First-principles data

The (100) face of Al5 Ba1 Ni1 Pt1 in Imm2, #44 (film 4.1 angstroms in thickness) was studied in mBEEF, where its density of states within about 0.2 eV of the Fermi level equals 0.499 states/eV per atom.

A neutral In-on-Al antisite (3-fold site) in In4Al2N5As in Cm (36-atom cell, from the pure elements) was studied in MACE-MPA-0 (machine-learned potential), where its formation energy equals 2.40 eV.

The (101) face of Rb4 S1 Se1 in P4/mmm, #123 (film 9.0 angstroms in thickness) was studied in MS0 (remark: doubtful: it includes the strain energy of another functional's geometry), where its surface energy equals 0.16 J/m².

Sn substituting for Al (7-fold site) in Sr3Au2Al7 in C2/m (1 in 21) was studied in HSEsol, where its density of states within about 0.4 eV of the Fermi level equals 0.343 states/eV per atom.

Ce4 Cu1 Ga6 Pd8 Pt1 in I-42m, #121 was studied in PET-OMat-S (machine-learned potential), where its shear modulus (Hill average) equals 19.10 GPa, its Young's modulus (Hill average) equals 53.65 GPa, its highest zone-centre vibration of the computed cell equals 249.9 cm⁻¹, its energy of mixing from Ce2Pd4CuGa3 and Ce2Pd4PtGa3 in the P-4m2 structure equals -3.477 meV/atom, its Poisson's ratio (Hill average) equals 0.404 and its longitudinal speed of sound in a polycrystal equals 3.616 km/s.

Within HSE06, Cr1 Rb1 Se2 in P-3m1, #164 is found to have a magnetic moment of 0.75 μB per atom.

In the lab, Ag2ZnSiS4 (monoclinic, Pc) shows a density of 4.366 g/cm³ (calculated from X-ray cell). Within HSE06, Ag2ZnSiS4 in Pmn21 is found to have a density of 4.316 g/cm³, a mean distance to the nearest neighbour of 2.256 Å, a lattice constant a of 7.376 Å, a lattice constant b of 7.067 Å, a lattice constant c of 6.459 Å and a mean distance from Ag to its 4 nearest neighbours of 2.566 Å.

A neutral Sb interstitial in Ge2SbSe3 in P-1 (36-atom cell) was studied in mBEEF, where its density of states within about 0.4 eV of the Fermi level equals 0.166 states/eV per atom.